According to HSE06, the complex formed by an In-for-Hf substitution and an O vacancy in m-HfO₂ (O site, CN = 3 (Hf), d_avg = 2.08 Å, M = 0 μB (q = +1), 1 μB (q = 0)) (remark: one charge is never the lowest (negative U); the host also self-traps holes; such energies were too low in their lab check) has a vertical emission energy if radiative (hole capture at charge 0) of 2.37 eV and a vertical photoionization energy (hole release from charge +1) of 5.16 eV.